Q: What does the DFT code (rVV10) give for MOF-74(Cd) with Cd occupying 3 out of 6 metal positions and H on the aromatic rings?
A: The binding of PH3 is 69.3 kJ/mol, the density is 1.38 g/cm³ and the largest sphere that passes is 11 Å.